Q: What does r2SCAN+rVV10 shifted to the HSE06 gap give for trigonal As2Rb2S6Zr [P-3]?
A: The theoretical absorption threshold measured from the band-gap energy is 0.05 eV, the absorption threshold for vertical transitions at α = 10 μm⁻¹ is 2.59 eV, the direct optical absorption coefficient α at λ = 589 nm is 0.00 per μm and the ideal PCE at 0.5 μm absorber thickness (direct transitions only) is 11.5 %.

Q: What does r2SCAN+U give for monoclinic Ba2MnNbO6 [C2/c]?
A: The electron effective mass along [10−1] is 0.37 m_0, the effective mass of electrons along the crystallographic b axis is 5.6 m_0 and the electron effective mass along [101] is 5.8 m_0.

Q: What does DFT (r2SCAN) give for monoclinic Cu11YZn [C2/m]?
A: The mean Bader atomic volume of yttrium is 14.7 Å^3, the mean Bader atomic volume of copper is 13.0 Å^3 and the mean Bader atomic volume of zinc is 12.3 Å^3.

Task: estimate the DFT (r2SCAN) result for Ca2Zn3Ga [Cm].
Answer: mean Bader atomic volume of calcium 14.5 Å^3, mean Bader atomic volume of zinc 23.2 Å^3 and mean Bader atomic volume of gallium 25.9 Å^3

Task: estimate the r2SCAN+rVV10 result for Rb3K3MgCl8 [R-3m].
Answer: volume per atom 33 Å³ per atom

Q: What does r2SCAN + spin-orbit coupling give for monoclinic Cs2K2O6Pu [C2/m]?
A: The spin-orbit-induced spin splitting in the valence band is 0.00 meV, the α (VB spin splitting) is 0.00 eV Å, the conduction-band spin splitting Δc is 0.00 meV and the spin-splitting strength α in the conduction band is 0.00 eV Å.

Task: estimate the DFT (r2SCAN) result for hexagonal B6Sc2Y [P6/mmm].
Answer: free-carrier plasma frequency 5.10 eV, RMS Fermi velocity 6.12 ×10⁵ m/s, product of electrical resistivity ρ and carrier mean free path λ 12.1 ×10⁻¹⁶ Ω m², lowest Drude plasma frequency 4.99 eV, ωp,max 5.15 eV and resistivity × MFP along the best axis 11.6 ×10⁻¹⁶ Ω m²

Q: What does hybrid DFT (HSE06) give for orthorhombic Cl8Pb2PuRb [Pmmm]?
A: The theoretical band gap Eg is 3.5 eV.

Q: What does DFT (r2SCAN) give for VPd2 [Immm]?
A: The free-carrier plasma frequency is 3.68 eV, the RMS Fermi velocity is 3.46 ×10⁵ m/s, the product of electrical resistivity ρ and carrier mean free path λ is 14.0 ×10⁻¹⁶ Ω m², the lowest Drude plasma frequency is 3.21 eV, the ωp,max is 4.11 eV and the resistivity × MFP along the best axis is 13.1 ×10⁻¹⁶ Ω m².

Task: estimate the DFT (r2SCAN) result for orthorhombic Ga2PtSr [Cmcm] (remark: metallic, and in good metals electrons carry most of the heat).
Answer: ratio of bulk to shear moduli (K/G) 2.63, longitudinal elastic wave velocity (vl) 3.79 km s⁻¹, speed of sound (transverse waves) 1.90 km s⁻¹, vm 2.14 km s⁻¹, TD 228 K and minimum lattice thermal conductivity 0.54 W/(m·K)

Task: estimate the hybrid DFT (HSE06) result for AgCuNp2O8 [P-1].
Answer: theoretical lowest direct bandgap 1.98 eV

Q: What does r2SCAN+rVV10 give for monoclinic AsBa2InO [P21/m]?
A: The abs(CQ) for As is 83.0 MHz, the frequency of the uppermost As NQR line is 43.1 MHz, the EFG tensor eigenvalue Vzz for O is 5.92 ×10²¹ V/m², the (Vxx − Vyy)/Vzz at the O site is 0.22, the abs(CQ) for O is 3.67 MHz and the frequency of the uppermost O NQR line is 1.09 MHz.

Task: estimate the DFT (r2SCAN) result for NiPtSi2 [P4mm].
Answer: imaginary part of the interband dielectric function at 0.5 eV 12, imaginary part of the interband dielectric function at 0.75 eV 19, imaginary part of the interband dielectric function at 1 eV 24, imaginary part of the interband dielectric function at 1.25 eV 24, imaginary part of the interband dielectric function at 1.5 eV 19 and imaginary part of the interband dielectric function at 2 eV 21

Task: estimate the r2SCAN+rVV10 result for triclinic C38H34Br2P2Pd [P-1].
Answer: EFG tensor eigenvalue Vzz for P -6.36 ×10²¹ V/m², (Vxx − Vyy)/Vzz at the P site 0.14, EFG tensor eigenvalue Vzz for Br 43.0 ×10²¹ V/m², (Vxx − Vyy)/Vzz at the Br site 0.25, abs(CQ) for Br 321 MHz and frequency of the uppermost Br NQR line 162 MHz

Task: estimate the DFT (r2SCAN) result for Nb6RuIr [Pm-3].
Answer: L* 85, a* -3, colour coordinate b* 2 and C* value in CIELAB color space 3

Task: estimate the DFT (r2SCAN) result for Ba2(HF)3(AsF6)(BF4)2F [P63/mmc].
Answer: effective mass of electrons in the (001) plane 10 m_0 and electron effective mass along the c axis 34 m_0